At the r2SCAN+rVV10 level, MnLaRbS3 (Cmcm, no. 63) shows a zz component of the Rb electric-field-gradient tensor in its principal axis system of -0.51 ×10²¹ V/m², a Rb quadrupolar asymmetry parameter ηQ of 0.07, a Rb NQCC (absolute value) of 1.66 MHz, a position of the highest-frequency peak in the rubidium NQR spectrum of 0.829 MHz, a zz component of the La electric-field-gradient tensor in its principal axis system of 9.86 ×10²¹ V/m² and a La quadrupolar asymmetry parameter ηQ of 0.24.
At the r²SCAN level, Zn7Co (Fm-3m, no. 225) shows a zz component of the Co electric-field-gradient tensor in its principal axis system of 0.00 ×10²¹ V/m².
According to r²SCAN, MnZr2Si2 (P4/mbm, no. 127) has a zz component of the Zr electric-field-gradient tensor in its principal axis system of -2.52 ×10²¹ V/m², a Zr quadrupolar asymmetry parameter ηQ of 0.88, a Zr NQCC (absolute value) of 10.7 MHz, a position of the highest-frequency peak in the zirconium NQR spectrum of 2.89 MHz, a zz component of the Mn electric-field-gradient tensor in its principal axis system of -0.69 ×10²¹ V/m² and a Mn quadrupolar asymmetry parameter ηQ of 0.00.
According to r²SCAN, Ni3MgLa3 (Cmcm, no. 63) has a zz component of the Mg electric-field-gradient tensor in its principal axis system of 2.76 ×10²¹ V/m², a Mg quadrupolar asymmetry parameter ηQ of 0.31, a Mg NQCC (absolute value) of 13.3 MHz and a position of the highest-frequency peak in the magnesium NQR spectrum of 3.91 MHz.